| crystal | space group | theory | result |
|---|---|---|---|
| MgLaCaSbO6 | Pc | r²SCANh | heat of formation -2.88 eV atom⁻¹ |
| ZnSc2O4 | Fd-3m | first-order quasi-harmonic phonons in HSE06 (with r²SCAN's k-mesh correction) | HSE06 equilibrium volume at 300 K with phonon contributions 12.03 Å3/atom; HSE06 share of the thermal expansion from γ > 0 modes offset by γ < 0 modes at 300 K 4 % |